First-principles data

According to TPSS, Mo₂V₅ (space group I4/mmm, No. 139) (pressurized to 2.5 GPa) has a density of states N(E) averaged over approximately E_F ± 0.2 eV of 1.204 states/eV per atom.

According to revTPSS, Al₉SrY₂ (space group R3̄m, No. 166) has a density of states N(E) averaged over approximately E_F ± 0.4 eV of 0.460 states/eV per atom.

According to PBEsol, CoPd₅ (space group P6̄2m, No. 189) ((101̄0) plane strained biaxially by +2.25%, remaining dimensions unchanged) has a mean nearest-neighbour (NN) spacing of 2.689 Å, a shortest Co nearest-neighbour distance of 2.701 Å and a first-shell Co bond distance (max.) of 2.765 Å.

According to PBEsol, AlInY₄ (space group P6̄m2, No. 187) has a bulk modulus K of 59 GPa.

According to vdW-DF2, Mg₄RbSb₃ (space group P4/mmm, No. 123) (pressurized to 2 GPa) (remark: without LO-TO splitting) has a top zone-centre optical mode of 273 cm⁻¹.

At the HSE06 level, Cr₂V (space group I4/mmm, No. 139) shows a density of states N(E) averaged over approximately E_F ± 0.2 eV of 0.367 states/eV per atom and an average electron speed at the Fermi level of 6.751 10⁵ m/s.

According to r²SCAN, Mo3TiC2Ge2 (space group P3m1) (on the lattice of Nb3TiC2Ge2) (remark: doubtful) has a density of states N(E) averaged over approximately E_F ± 0.2 eV of 0.433 states/eV per atom.

At the BLYP level, CoIrSi₄Ta₂Zr₂ (space group C222, No. 21) shows a magnetization M of 0.12 μB per atom.